compound & system & theory & remark & result \\
\hline
densified vitreous SiO2 & over an ensemble of 5 cells of 120 atoms & PBE0-D3(BJ) on r2SCAN+rVV10 geometries & the glass is a bond-switching model & calculated median separation of the highest occupied and lowest unoccupied states at Γ, including tail states 8.20 eV \\
amorphous mixed oxide of indium, gallium and zinc in the atomic proportions 2:1:2 & Zn atom (bonded to 5 O at 2.05 to 2.20 Å), quenched sample no. 2, free of defects & LAK on r2SCAN geometries & such values missed their lab check; a learned potential made the glass & ⁶⁷Zn NQCC (C_Q) -18.4 MHz \\